DFT results

Crystal  Space group  Theory  Result
ScVRu  Cmcm  r2SCAN+SOC  orbital moment per V atom for M ∥ [1 −0.11 0] -0.016 μB; orbital moment per Ru atom for M ∥ [1 −0.11 0] 0.004 μB; orbital moment per V atom for M ∥ [1 0.47 0] -0.011 μB; orbital moment per Ru atom for M ∥ [1 0.47 0] -0.001 μB
Li₂TiV₂O₆  P1̄  r2SCAN+SOC  orbital moment per V atom for M ∥ [1 0.43 0.62] -0.035 μB; orbital moment per V atom for M ∥ [1 0.04 −0.35] -0.030 μB